Relaxed structures from a DFT study of these cases:
- H2 adsorbed on TiN(111), with a full layer of O in the places of the next N, and H on one O in three, carrying the product of O-H* + MoO2Br2 → O-MoO2Br* + HBr
- the reaction MoO2Br* + H2 → MoHOBr(OH)* on TiN(111), with a full layer of O in the places of the next N, and H on one O in three, carrying the product of O-H* + MoO2Br2 → O-MoO2Br* + HBr
- the reaction MoO2Br* + H2 → MoHO2* + HBr on TiN(111), with a full layer of O in the places of the next N, and H on one O in three, carrying the product of O-H* + MoO2Br2 → O-MoO2Br* + HBr

They can include metastable forms and reference structures, such as a clean host or a free molecule. Learned potentials proposed many of the starting structures, and made any amorphous part.

A slab (BrH5MoN36O26Ti48), relaxed in r2SCAN+rVV10 with the first 48 atoms held:
117
Lattice="10.3475 0 0 -5.1737 8.9612 0 0 0 27.5" pbc="T T F"
O 1.725 0 6
O 6.898 0 6
O -0.862 1.494 6
O 4.311 1.494 6
O 1.725 2.987 6
O 6.898 2.987 6
O -0.862 4.481 6
O 4.311 4.481 6
O -3.449 5.974 6
O 1.725 5.974 6
O -0.862 7.468 6
O 4.312 7.468 6
Ti 3.449 0 6.95
Ti 8.623 0 6.95
Ti 0.862 1.494 6.95
Ti 6.036 1.494 6.95
Ti -1.725 2.987 6.95
Ti 3.449 2.987 6.95
Ti 0.862 4.481 6.95
Ti 6.036 4.481 6.95
Ti -1.725 5.974 6.95
Ti 3.449 5.974 6.95
Ti -4.311 7.468 6.95
Ti 0.862 7.468 6.95
N 0 0 8.169
N 5.174 0 8.169
N 2.587 1.494 8.169
N 7.761 1.494 8.169
N 0 2.987 8.169
N 5.174 2.987 8.169
N -2.587 4.481 8.169
N 2.587 4.481 8.169
N 0 5.974 8.169
N 5.174 5.974 8.169
N -2.587 7.468 8.169
N 2.587 7.468 8.169
Ti 1.725 0 9.389
Ti 6.898 0 9.389
Ti -0.862 1.494 9.389
Ti 4.311 1.494 9.389
Ti 1.725 2.987 9.389
Ti 6.898 2.987 9.389
Ti -0.862 4.481 9.389
Ti 4.311 4.481 9.389
Ti -3.449 5.974 9.389
Ti 1.725 5.974 9.389
Ti -0.862 7.468 9.389
Ti 4.312 7.468 9.389
N 8.62 -0.001 10.612
N 0.863 1.499 10.611
N 6.039 1.49 10.611
N -1.72 2.988 10.612
N 3.457 2.985 10.612
N 0.862 4.48 10.616
N 6.033 4.478 10.613
N -1.732 5.976 10.614
N 3.448 5.976 10.611
N 0.862 7.464 10.61
N 6.032 7.47 10.613
N -1.728 8.955 10.613
Ti -0.004 0.013 11.839
Ti 2.588 1.492 11.84
Ti 7.763 1.504 11.819
Ti 5.189 2.969 11.838
Ti 2.595 4.469 11.82
Ti -0.016 5.976 11.823
Ti 5.177 5.968 11.833
Ti -2.603 7.464 11.838
Ti 2.582 7.468 11.845
Ti 0 8.959 11.835
Ti 0 2.988 11.852
Ti 7.758 4.473 11.85
N 4.309 1.507 13.052
N 9.482 1.494 13.067
N 1.71 2.984 13.065
N 6.886 2.989 13.062
N -0.856 4.47 13.059
N 4.307 4.484 13.072
N -3.44 5.986 13.072
N 1.729 5.982 13.062
N -0.856 7.466 13.075
N 4.305 7.452 13.055
N -3.44 8.946 13.068
N 1.723 8.952 13.053
Ti 3.494 0.059 14.249
Ti 6.018 1.452 14.191
Ti 8.583 3.008 14.211
Ti 0.9 4.542 14.237
Ti 3.479 8.934 14.241
Ti 0.903 1.423 14.254
Ti 3.373 2.995 14.255
Ti 6.069 4.544 14.253
Ti -1.693 5.9 14.256
Ti 3.451 5.981 14.349
Ti 0.848 7.47 14.342
Ti 5.965 7.474 14.255
O 2.577 7.467 15.238
O 5.186 0 15.266
O 10.34 0.008 15.263
O 2.59 1.492 15.255
O 2.591 4.485 15.252
O 7.755 4.464 15.267
O -0.002 5.979 15.255
O 5.167 5.968 15.257
O 0.009 2.99 15.359
O 5.162 2.988 15.352
O -2.586 7.467 15.382
O 7.764 1.454 15.451
H 5.249 2.902 16.329
H -0.029 2.995 16.332
H -2.558 7.506 16.346
Mo 7.517 1.43 17.366
O 6.058 2.244 17.73
H 3.139 0.042 17.799
O 2.294 8.819 17.95
H -1.558 8.475 18.021
Br -0.971 2.593 18.435

A slab (BrH3MoN36O26Ti48), relaxed in r2SCAN+rVV10 with the first 48 atoms held:
115
Lattice="10.3475 0 0 -5.1737 8.9612 0 0 0 27.5" pbc="T T F"
O 1.725 0 6
O 6.898 0 6
O -0.862 1.494 6
O 4.311 1.494 6
O 1.725 2.987 6
O 6.898 2.987 6
O -0.862 4.481 6
O 4.311 4.481 6
O -3.449 5.974 6
O 1.725 5.974 6
O -0.862 7.468 6
O 4.312 7.468 6
Ti 3.449 0 6.95
Ti 8.623 0 6.95
Ti 0.862 1.494 6.95
Ti 6.036 1.494 6.95
Ti -1.725 2.987 6.95
Ti 3.449 2.987 6.95
Ti 0.862 4.481 6.95
Ti 6.036 4.481 6.95
Ti -1.725 5.974 6.95
Ti 3.449 5.974 6.95
Ti -4.311 7.468 6.95
Ti 0.862 7.468 6.95
N 0 0 8.169
N 5.174 0 8.169
N 2.587 1.494 8.169
N 7.761 1.494 8.169
N 0 2.987 8.169
N 5.174 2.987 8.169
N -2.587 4.481 8.169
N 2.587 4.481 8.169
N 0 5.974 8.169
N 5.174 5.974 8.169
N -2.587 7.468 8.169
N 2.587 7.468 8.169
Ti 1.725 0 9.389
Ti 6.898 0 9.389
Ti -0.862 1.494 9.389
Ti 4.311 1.494 9.389
Ti 1.725 2.987 9.389
Ti 6.898 2.987 9.389
Ti -0.862 4.481 9.389
Ti 4.311 4.481 9.389
Ti -3.449 5.974 9.389
Ti 1.725 5.974 9.389
Ti -0.862 7.468 9.389
Ti 4.312 7.468 9.389
N 0.863 1.498 10.611
N 6.038 1.491 10.611
N -1.719 2.987 10.612
N 3.455 2.984 10.613
N 0.863 4.48 10.615
N 6.032 4.478 10.613
N -1.732 5.978 10.614
N 3.447 5.976 10.612
N 0.862 7.464 10.61
N 6.033 7.47 10.612
N -1.728 8.956 10.614
N 3.448 8.96 10.612
Ti -0.003 0.01 11.841
Ti 5.172 -0.001 11.831
Ti 2.584 1.493 11.842
Ti 7.761 1.503 11.815
Ti 0.002 2.989 11.849
Ti 5.186 2.971 11.839
Ti 2.592 4.467 11.824
Ti 7.756 4.474 11.846
Ti -0.016 5.976 11.825
Ti 5.174 5.973 11.835
Ti -2.602 7.467 11.837
Ti 2.58 7.47 11.847
N 4.309 1.507 13.056
N 9.481 1.49 13.069
N 1.709 2.984 13.07
N 6.884 2.989 13.056
N -0.853 4.476 13.053
N 4.308 4.481 13.073
N -3.439 5.986 13.07
N 1.727 5.98 13.064
N -0.857 7.468 13.076
N 4.302 7.453 13.055
N -3.439 8.947 13.071
N 1.725 8.951 13.052
Ti 6.028 1.446 14.193
Ti 8.594 3.018 14.19
Ti 0.901 4.538 14.25
Ti 3.485 8.915 14.244
Ti 3.495 0.06 14.251
Ti 0.905 1.428 14.261
Ti 3.371 2.998 14.26
Ti 6.071 4.543 14.253
Ti -1.694 5.898 14.254
Ti 3.457 5.978 14.334
Ti 0.849 7.467 14.339
Ti 5.967 7.474 14.254
O 2.574 7.468 15.241
O 5.186 0.001 15.266
O 10.339 0.011 15.266
O 2.592 1.491 15.256
O 2.592 4.486 15.255
O 7.757 4.46 15.261
O -0.004 5.981 15.255
O 5.171 5.967 15.257
O 7.735 1.489 15.433
O -0.001 2.991 15.364
O 5.169 2.984 15.364
O -2.585 7.465 15.387
H 5.259 2.932 16.336
H -0.124 2.968 16.336
H -2.582 7.467 16.351
Mo 7.76 1.639 17.341
O -1.203 2.54 17.758
O 6.335 2.457 17.787
Br 2.661 8.451 18.395

A slab (H4MoN36O26Ti48), relaxed in r2SCAN+rVV10 with the first 48 atoms held:
115
Lattice="10.3475 0 0 -5.1737 8.9612 0 0 0 27.5" pbc="T T F"
O 1.725 0 6
O 6.898 0 6
O -0.862 1.494 6
O 4.311 1.494 6
O 1.725 2.987 6
O 6.898 2.987 6
O -0.862 4.481 6
O 4.311 4.481 6
O -3.449 5.974 6
O 1.725 5.974 6
O -0.862 7.468 6
O 4.312 7.468 6
Ti 3.449 0 6.95
Ti 8.623 0 6.95
Ti 0.862 1.494 6.95
Ti 6.036 1.494 6.95
Ti -1.725 2.987 6.95
Ti 3.449 2.987 6.95
Ti 0.862 4.481 6.95
Ti 6.036 4.481 6.95
Ti -1.725 5.974 6.95
Ti 3.449 5.974 6.95
Ti -4.311 7.468 6.95
Ti 0.862 7.468 6.95
N 0 0 8.169
N 5.174 0 8.169
N 2.587 1.494 8.169
N 7.761 1.494 8.169
N 0 2.987 8.169
N 5.174 2.987 8.169
N -2.587 4.481 8.169
N 2.587 4.481 8.169
N 0 5.974 8.169
N 5.174 5.974 8.169
N -2.587 7.468 8.169
N 2.587 7.468 8.169
Ti 1.725 0 9.389
Ti 6.898 0 9.389
Ti -0.862 1.494 9.389
Ti 4.311 1.494 9.389
Ti 1.725 2.987 9.389
Ti 6.898 2.987 9.389
Ti -0.862 4.481 9.389
Ti 4.311 4.481 9.389
Ti -3.449 5.974 9.389
Ti 1.725 5.974 9.389
Ti -0.862 7.468 9.389
Ti 4.312 7.468 9.389
N 0.862 1.498 10.61
N 6.038 1.491 10.611
N -1.718 2.988 10.61
N 3.454 2.985 10.611
N 0.863 4.48 10.615
N 6.032 4.479 10.612
N -1.732 5.978 10.612
N 3.447 5.975 10.612
N 0.862 7.463 10.611
N 6.033 7.468 10.612
N -1.728 8.956 10.614
N 3.448 8.959 10.611
Ti -0.003 0.009 11.838
Ti 2.585 1.493 11.842
Ti 7.762 1.502 11.813
Ti 0.003 2.989 11.848
Ti 5.185 2.971 11.837
Ti 2.592 4.468 11.825
Ti 7.757 4.474 11.844
Ti -0.017 5.974 11.826
Ti 5.173 5.971 11.837
Ti -2.601 7.467 11.837
Ti 2.582 7.469 11.847
Ti -0.002 8.96 11.829
N 1.725 8.95 13.049
N 4.307 1.507 13.054
N 9.482 1.487 13.068
N 1.709 2.985 13.071
N 6.884 2.99 13.055
N -0.85 4.478 13.052
N 4.308 4.481 13.075
N -3.439 5.985 13.07
N 1.728 5.979 13.065
N -0.858 7.469 13.076
N 4.302 7.453 13.055
N -3.439 8.947 13.07
Ti 6.024 1.446 14.187
Ti 8.596 3.02 14.18
Ti 3.486 8.91 14.248
Ti 3.496 0.061 14.253
Ti 0.905 1.428 14.259
Ti 3.373 3 14.26
Ti 0.9 4.538 14.253
Ti 6.071 4.543 14.257
Ti -1.694 5.898 14.255
Ti 3.456 5.978 14.336
Ti 0.85 7.467 14.335
Ti 5.968 7.473 14.252
O -0.007 0.012 15.267
O 5.19 0.002 15.266
O 2.592 1.489 15.255
O 2.591 4.486 15.257
O 7.758 4.459 15.261
O -0.004 5.981 15.255
O 5.171 5.967 15.258
O 2.572 7.472 15.251
O 7.737 1.5 15.397
O -0.005 2.987 15.37
O 5.173 2.979 15.373
O -2.585 7.465 15.387
H 5.243 2.906 16.343
H -0.115 2.955 16.341
H -2.586 7.463 16.351
Mo 7.774 1.578 17.305
O -1.195 2.433 17.818
O 6.326 2.27 17.864
H 7.881 0.045 18.051

A slab (H4MoN36O26Ti48), relaxed in r2SCAN+rVV10 with the first 48 atoms held:
115
Lattice="10.3475 0 0 -5.1737 8.9612 0 0 0 27.5" pbc="T T F"
O 1.725 0 6
O 6.898 0 6
O -0.862 1.494 6
O 4.312 1.494 6
O 1.725 2.987 6
O 6.898 2.987 6
O -0.862 4.481 6
O 4.312 4.481 6
O -3.449 5.974 6
O 1.725 5.974 6
O -0.862 7.468 6
O 4.312 7.468 6
Ti 3.449 0 6.95
Ti 8.623 0 6.95
Ti 0.862 1.494 6.95
Ti 6.036 1.494 6.95
Ti -1.725 2.987 6.95
Ti 3.449 2.987 6.95
Ti 0.862 4.481 6.95
Ti 6.036 4.481 6.95
Ti -1.725 5.974 6.95
Ti 3.449 5.974 6.95
Ti -4.312 7.468 6.95
Ti 0.862 7.468 6.95
N 0 0 8.169
N 5.174 0 8.169
N 2.587 1.494 8.169
N 7.761 1.494 8.169
N 0 2.987 8.169
N 5.174 2.987 8.169
N -2.587 4.481 8.169
N 2.587 4.481 8.169
N 0 5.974 8.169
N 5.174 5.974 8.169
N -2.587 7.468 8.169
N 2.587 7.468 8.169
Ti 1.725 0 9.389
Ti 6.898 0 9.389
Ti -0.862 1.494 9.389
Ti 4.312 1.494 9.389
Ti 1.725 2.987 9.389
Ti 6.898 2.987 9.389
Ti -0.862 4.481 9.389
Ti 4.312 4.481 9.389
Ti -3.449 5.974 9.389
Ti 1.725 5.974 9.389
Ti -0.862 7.468 9.389
Ti 4.312 7.468 9.389
N 0.863 1.5 10.613
N 6.036 1.495 10.607
N -1.716 2.991 10.612
N 3.452 2.99 10.616
N 0.863 4.479 10.617
N 6.032 4.481 10.615
N -1.73 5.975 10.616
N 3.449 5.974 10.612
N -4.31 7.466 10.615
N 0.863 7.462 10.609
N -1.733 8.956 10.611
N 3.449 8.958 10.607
Ti 5.161 0 11.811
Ti 10.341 0.008 11.834
Ti 2.591 1.494 11.845
Ti 7.767 1.507 11.81
Ti 5.187 2.971 11.841
Ti 2.587 4.481 11.847
Ti 7.756 4.471 11.85
Ti -0.006 5.979 11.841
Ti -2.591 7.466 11.849
Ti 2.588 7.464 11.839
Ti 0.001 2.988 11.854
Ti 5.173 5.975 11.851
N 4.298 1.511 13.047
N 1.726 8.955 13.022
N -0.86 1.498 13.068
N 1.71 2.984 13.077
N 6.888 3 13.055
N -0.862 4.457 13.076
N 4.307 4.488 13.087
N -3.439 5.98 13.079
N 1.738 5.978 13.067
N 4.308 7.449 13.056
N -0.868 7.47 13.073
N -3.431 8.947 13.074
Ti 6.031 1.46 14.14
Ti 8.552 2.974 14.24
Ti 3.508 8.936 14.218
Ti 3.523 0.059 14.258
Ti 0.921 1.421 14.26
Ti 3.378 3.007 14.268
Ti 0.9 4.54 14.258
Ti 6.053 4.551 14.278
Ti -1.697 5.887 14.264
Ti 3.432 6 14.342
Ti 0.837 7.428 14.258
Ti 5.969 7.467 14.258
O -0.002 0.008 15.249
O 5.262 0.016 15.298
O 2.603 1.487 15.259
O 2.584 4.488 15.268
O 7.753 4.457 15.267
O -0.009 5.977 15.256
O 5.168 5.979 15.268
O 2.534 7.587 15.326
O 7.692 1.373 15.359
O -0.005 2.974 15.389
O 5.18 2.964 15.375
O -2.573 7.468 15.388
H 5.243 2.779 16.331
H 0.005 2.977 16.354
H -2.564 7.472 16.352
Mo 6.988 0.309 16.964
H 0.987 7.826 17.376
O 5.992 1.481 17.685
O 8.313 0.096 17.974

A slab (BrH5MoN36O26Ti48, net moment 1 μB), relaxed in r2SCAN+rVV10 with the first 48 atoms held:
117
Lattice="10.3475 0 0 -5.1737 8.9612 0 0 0 27.5" pbc="T T F"
O 1.725 0 6
O 6.898 0 6
O -0.862 1.494 6
O 4.311 1.494 6
O 1.725 2.987 6
O 6.898 2.987 6
O -0.862 4.481 6
O 4.311 4.481 6
O -3.449 5.974 6
O 1.725 5.974 6
O -0.862 7.468 6
O 4.312 7.468 6
Ti 3.449 0 6.95
Ti 8.623 0 6.95
Ti 0.862 1.494 6.95
Ti 6.036 1.494 6.95
Ti -1.725 2.987 6.95
Ti 3.449 2.987 6.95
Ti 0.862 4.481 6.95
Ti 6.036 4.481 6.95
Ti -1.725 5.974 6.95
Ti 3.449 5.974 6.95
Ti -4.311 7.468 6.95
Ti 0.862 7.468 6.95
N 0 0 8.169
N 5.174 0 8.169
N 2.587 1.494 8.169
N 7.761 1.494 8.169
N 0 2.987 8.169
N 5.174 2.987 8.169
N -2.587 4.481 8.169
N 2.587 4.481 8.169
N 0 5.974 8.169
N 5.174 5.974 8.169
N -2.587 7.468 8.169
N 2.587 7.468 8.169
Ti 1.725 0 9.389
Ti 6.898 0 9.389
Ti -0.862 1.494 9.389
Ti 4.311 1.494 9.389
Ti 1.725 2.987 9.389
Ti 6.898 2.987 9.389
Ti -0.862 4.481 9.389
Ti 4.311 4.481 9.389
Ti -3.449 5.974 9.389
Ti 1.725 5.974 9.389
Ti -0.862 7.468 9.389
Ti 4.312 7.468 9.389
N 8.623 0.003 10.612
N 0.864 1.497 10.609
N 6.038 1.491 10.611
N -1.722 2.987 10.61
N 3.454 2.985 10.613
N 0.863 4.48 10.613
N 6.032 4.477 10.612
N -1.73 5.973 10.612
N 3.447 5.978 10.611
N 0.863 7.465 10.611
N 6.033 7.47 10.613
N -1.726 8.954 10.613
Ti -0.003 0.006 11.834
Ti 5.173 0.002 11.837
Ti 2.589 1.484 11.832
Ti 7.755 1.5 11.815
Ti 0 2.987 11.847
Ti 5.183 2.97 11.838
Ti 2.596 4.475 11.813
Ti 7.754 4.474 11.845
Ti -0.012 5.978 11.819
Ti 5.176 5.969 11.834
Ti -2.596 7.458 11.828
Ti 2.588 7.48 11.841
N -0.851 4.478 13.048
N 4.316 1.508 13.057
N 9.481 1.486 13.064
N 1.713 2.984 13.058
N 6.894 2.986 13.065
N 4.309 4.482 13.069
N -3.441 5.99 13.066
N 1.722 5.969 13.063
N -0.861 7.467 13.072
N 4.3 7.456 13.055
N -3.446 8.959 13.07
N 1.726 8.95 13.056
Ti 3.495 0.065 14.246
Ti 6.043 1.448 14.209
Ti -1.721 3.011 14.228
Ti 3.376 2.995 14.247
Ti 6.072 4.543 14.248
Ti -1.695 5.9 14.25
Ti 5.964 7.479 14.245
Ti 0.876 1.476 14.306
Ti 0.863 4.485 14.292
Ti 3.449 5.973 14.334
Ti 0.848 7.464 14.329
Ti 3.472 8.935 14.258
O 2.586 1.489 15.25
O 2.588 4.487 15.245
O -0.001 5.977 15.249
O 5.166 5.969 15.249
O 2.573 7.457 15.223
O -0.002 0.014 15.259
O 0.008 2.982 15.267
O 5.163 2.988 15.346
O 7.754 4.468 15.256
O 0.007 8.956 15.257
O -2.587 7.466 15.38
O 7.767 1.493 15.458
H 5.275 2.912 16.318
H -2.584 7.469 16.344
H -0.49 2.859 16.801
Mo 7.748 1.682 17.424
O -1.081 2.721 17.597
O 6.227 2.39 17.671
Br 2.828 8.351 18.19
H 7.921 2.466 19.679
H 7.841 1.728 19.802

A slab (BrH3MoN36O26Ti48), relaxed in r2SCAN+rVV10 with the first 48 atoms held:
115
Lattice="10.3475 0 0 -5.1737 8.9612 0 0 0 27.5" pbc="T T F"
O 1.725 0 6
O 6.898 0 6
O -0.862 1.494 6
O 4.311 1.494 6
O 1.725 2.987 6
O 6.898 2.987 6
O -0.862 4.481 6
O 4.311 4.481 6
O -3.449 5.974 6
O 1.725 5.974 6
O -0.862 7.468 6
O 4.312 7.468 6
Ti 3.449 0 6.95
Ti 8.623 0 6.95
Ti 0.862 1.494 6.95
Ti 6.036 1.494 6.95
Ti -1.725 2.987 6.95
Ti 3.449 2.987 6.95
Ti 0.862 4.481 6.95
Ti 6.036 4.481 6.95
Ti -1.725 5.974 6.95
Ti 3.449 5.974 6.95
Ti -4.311 7.468 6.95
Ti 0.862 7.468 6.95
N 0 0 8.169
N 5.174 0 8.169
N 2.587 1.494 8.169
N 7.761 1.494 8.169
N 0 2.987 8.169
N 5.174 2.987 8.169
N -2.587 4.481 8.169
N 2.587 4.481 8.169
N 0 5.974 8.169
N 5.174 5.974 8.169
N -2.587 7.468 8.169
N 2.587 7.468 8.169
Ti 1.725 0 9.389
Ti 6.898 0 9.389
Ti -0.862 1.494 9.389
Ti 4.311 1.494 9.389
Ti 1.725 2.987 9.389
Ti 6.898 2.987 9.389
Ti -0.862 4.481 9.389
Ti 4.311 4.481 9.389
Ti -3.449 5.974 9.389
Ti 1.725 5.974 9.389
Ti -0.862 7.468 9.389
Ti 4.312 7.468 9.389
N 8.623 0.003 10.612
N 0.861 1.497 10.608
N 6.037 1.491 10.61
N -1.721 2.988 10.611
N 3.451 2.984 10.612
N 0.863 4.481 10.613
N 6.032 4.477 10.613
N -1.729 5.974 10.613
N 3.447 5.978 10.611
N 0.864 7.466 10.611
N 6.032 7.47 10.613
N -1.728 8.955 10.613
Ti 0 0.006 11.834
Ti 5.17 0.001 11.834
Ti 2.585 1.486 11.831
Ti 7.754 1.503 11.81
Ti 0.001 2.989 11.847
Ti 5.172 2.972 11.825
Ti 2.598 4.475 11.816
Ti 7.752 4.477 11.845
Ti -0.011 5.98 11.817
Ti 5.175 5.97 11.836
Ti -2.598 7.46 11.829
Ti 2.586 7.479 11.842
N -0.856 4.476 13.048
N 4.317 1.508 13.057
N 9.478 1.491 13.064
N 1.714 2.983 13.058
N 6.895 2.988 13.057
N 4.31 4.482 13.069
N -3.442 5.992 13.066
N 1.722 5.971 13.065
N -0.86 7.468 13.072
N 4.299 7.455 13.056
N 1.725 8.949 13.051
N -3.446 8.959 13.071
Ti 3.49 0.064 14.245
Ti 6.056 1.449 14.205
Ti 3.377 2.996 14.248
Ti 6.07 4.543 14.245
Ti -1.695 5.901 14.248
Ti 5.965 7.478 14.247
Ti 0.879 1.477 14.302
Ti -1.706 3.013 14.253
Ti 0.867 4.486 14.284
Ti 3.449 5.975 14.338
Ti 0.848 7.463 14.339
Ti 3.473 8.933 14.252
O 2.59 4.486 15.246
O -0.001 5.977 15.249
O 2.571 7.461 15.233
O 0.004 8.958 15.248
O -0.004 0.018 15.256
O 2.589 1.49 15.25
O 0.018 2.986 15.273
O 7.746 4.465 15.259
O 5.166 5.969 15.25
O 7.726 1.479 15.425
O 5.17 2.984 15.354
O -2.586 7.466 15.383
H 5.269 2.933 16.326
H -2.583 7.463 16.347
H -0.338 3.052 16.951
Mo 7.89 1.878 17.323
O 6.368 2.489 17.732
O -1.019 2.974 17.67
Br 3.12 8.652 18.243

A slab (BrH3MoN36O26Ti48, net moment 1 μB), relaxed in r2SCAN+rVV10 with the first 48 atoms held:
115
Lattice="10.3475 0 0 -5.1737 8.9612 0 0 0 27.5" pbc="T T F"
O 1.725 0 6
O 6.898 0 6
O -0.862 1.494 6
O 4.311 1.494 6
O 1.725 2.987 6
O 6.898 2.987 6
O -0.862 4.481 6
O 4.311 4.481 6
O -3.449 5.974 6
O 1.725 5.974 6
O -0.862 7.468 6
O 4.312 7.468 6
Ti 3.449 0 6.95
Ti 8.623 0 6.95
Ti 0.862 1.494 6.95
Ti 6.036 1.494 6.95
Ti -1.725 2.987 6.95
Ti 3.449 2.987 6.95
Ti 0.862 4.481 6.95
Ti 6.036 4.481 6.95
Ti -1.725 5.974 6.95
Ti 3.449 5.974 6.95
Ti -4.311 7.468 6.95
Ti 0.862 7.468 6.95
N 0 0 8.169
N 5.174 0 8.169
N 2.587 1.494 8.169
N 7.761 1.494 8.169
N 0 2.987 8.169
N 5.174 2.987 8.169
N -2.587 4.481 8.169
N 2.587 4.481 8.169
N 0 5.974 8.169
N 5.174 5.974 8.169
N -2.587 7.468 8.169
N 2.587 7.468 8.169
Ti 1.725 0 9.389
Ti 6.898 0 9.389
Ti -0.862 1.494 9.389
Ti 4.311 1.494 9.389
Ti 1.725 2.987 9.389
Ti 6.898 2.987 9.389
Ti -0.862 4.481 9.389
Ti 4.311 4.481 9.389
Ti -3.449 5.974 9.389
Ti 1.725 5.974 9.389
Ti -0.862 7.468 9.389
Ti 4.312 7.468 9.389
N 8.623 0.002 10.611
N 0.864 1.497 10.609
N 6.037 1.491 10.61
N -1.721 2.987 10.61
N 3.453 2.985 10.614
N 0.864 4.48 10.613
N 6.031 4.477 10.612
N -1.729 5.974 10.612
N 3.448 5.977 10.611
N 0.863 7.465 10.611
N 6.034 7.469 10.613
N -1.727 8.954 10.613
Ti -0.002 0.005 11.834
Ti 5.171 0.001 11.836
Ti 2.591 1.484 11.835
Ti 7.754 1.5 11.811
Ti 0.001 2.987 11.846
Ti 5.182 2.969 11.836
Ti 2.596 4.475 11.816
Ti 7.754 4.474 11.844
Ti -0.012 5.977 11.821
Ti 5.175 5.971 11.838
Ti -2.595 7.458 11.829
Ti 2.589 7.478 11.839
N -0.85 4.479 13.049
N 4.313 1.508 13.056
N 9.482 1.488 13.061
N 1.713 2.984 13.06
N 6.894 2.986 13.064
N 4.31 4.481 13.071
N -3.44 5.99 13.067
N 1.723 5.969 13.066
N -0.861 7.468 13.073
N 4.301 7.453 13.054
N 1.725 8.949 13.053
N -3.447 8.958 13.072
Ti 3.494 0.064 14.247
Ti 6.036 1.448 14.199
Ti -1.716 3.015 14.226
Ti 5.966 7.479 14.246
Ti 3.477 8.929 14.246
Ti 0.875 1.479 14.309
Ti 3.377 2.996 14.25
Ti 0.862 4.483 14.297
Ti 6.072 4.543 14.251
Ti -1.695 5.901 14.251
Ti 3.448 5.976 14.338
Ti 0.848 7.464 14.33
O 2.588 4.486 15.248
O 2.574 7.464 15.231
O -0.006 0.015 15.26
O 2.586 1.488 15.251
O 0.003 2.979 15.271
O 7.755 4.467 15.254
O 0 5.978 15.25
O 5.166 5.969 15.25
O 0.011 8.958 15.257
O 7.761 1.489 15.422
O 5.168 2.985 15.357
O -2.586 7.467 15.382
H 5.264 2.906 16.327
H -2.584 7.468 16.347
H -0.496 2.818 16.887
Mo 7.752 1.573 17.382
O -1.116 2.648 17.645
O 6.261 2.291 17.725
Br 2.916 8.356 18.35

A slab (H4MoN36O26Ti48, net moment 0.9 μB), relaxed in r2SCAN+rVV10 with the first 48 atoms held:
115
Lattice="10.3475 0 0 -5.1737 8.9612 0 0 0 27.5" pbc="T T F"
O 1.725 0 6
O 6.898 0 6
O -0.862 1.494 6
O 4.311 1.494 6
O 1.725 2.987 6
O 6.898 2.987 6
O -0.862 4.481 6
O 4.311 4.481 6
O -3.449 5.974 6
O 1.725 5.974 6
O -0.862 7.468 6
O 4.312 7.468 6
Ti 3.449 0 6.95
Ti 8.623 0 6.95
Ti 0.862 1.494 6.95
Ti 6.036 1.494 6.95
Ti -1.725 2.987 6.95
Ti 3.449 2.987 6.95
Ti 0.862 4.481 6.95
Ti 6.036 4.481 6.95
Ti -1.725 5.974 6.95
Ti 3.449 5.974 6.95
Ti -4.311 7.468 6.95
Ti 0.862 7.468 6.95
N 0 0 8.169
N 5.174 0 8.169
N 2.587 1.494 8.169
N 7.761 1.494 8.169
N 0 2.987 8.169
N 5.174 2.987 8.169
N -2.587 4.481 8.169
N 2.587 4.481 8.169
N 0 5.974 8.169
N 5.174 5.974 8.169
N -2.587 7.468 8.169
N 2.587 7.468 8.169
Ti 1.725 0 9.389
Ti 6.898 0 9.389
Ti -0.862 1.494 9.389
Ti 4.311 1.494 9.389
Ti 1.725 2.987 9.389
Ti 6.898 2.987 9.389
Ti -0.862 4.481 9.389
Ti 4.311 4.481 9.389
Ti -3.449 5.974 9.389
Ti 1.725 5.974 9.389
Ti -0.862 7.468 9.389
Ti 4.312 7.468 9.389
N 8.626 0.001 10.609
N 0.865 1.494 10.606
N 6.031 1.49 10.607
N -1.722 2.989 10.603
N 3.448 2.985 10.616
N 0.868 4.486 10.609
N 6.028 4.475 10.61
N -1.725 5.975 10.61
N 3.45 5.98 10.618
N 0.865 7.467 10.616
N 6.035 7.468 10.618
N -1.727 8.952 10.619
Ti 0.004 0.004 11.835
Ti 5.173 0.008 11.845
Ti 2.585 1.48 11.835
Ti 7.748 1.496 11.803
Ti 0.013 2.993 11.828
Ti 5.173 2.971 11.839
Ti 2.593 4.483 11.821
Ti 7.747 4.49 11.825
Ti -0.008 5.977 11.828
Ti 5.188 5.96 11.848
Ti -2.59 7.445 11.841
Ti 2.595 7.488 11.846
N 9.497 1.462 13.036
N 6.874 2.986 13.038
N -0.838 4.493 13.023
N 4.316 1.507 13.067
N 1.709 2.983 13.066
N 4.305 4.485 13.073
N -3.442 5.989 13.072
N 1.721 5.97 13.075
N -0.861 7.465 13.079
N 4.297 7.462 13.071
N -3.449 8.959 13.079
N 1.73 8.953 13.066
Ti -1.704 2.979 14.092
Ti 3.486 0.063 14.25
Ti 6.065 1.44 14.233
Ti 3.379 2.988 14.245
Ti 6.057 4.533 14.229
Ti -1.7 5.901 14.24
Ti 8.617 0.005 14.309
Ti 0.86 1.494 14.342
Ti 0.852 4.469 14.326
Ti 3.448 5.972 14.34
Ti 0.842 7.453 14.337
Ti 5.959 7.475 14.256
O 2.58 7.473 15.246
O -0.002 0.015 15.258
O 5.177 0 15.253
O 2.572 1.487 15.255
O -0.06 2.982 15.254
O 7.783 4.378 15.336
O 2.578 4.485 15.25
O 0 5.968 15.251
O 5.171 5.961 15.255
O 7.793 1.595 15.353
O 5.158 2.983 15.37
O -2.582 7.452 15.387
H 5.229 2.938 16.342
H -2.552 7.423 16.351
Mo 8.001 2.998 16.96
H 9.101 1.918 17.687
O 6.552 2.758 17.774
O -1.395 4.407 17.806
H -0.704 4.188 18.439
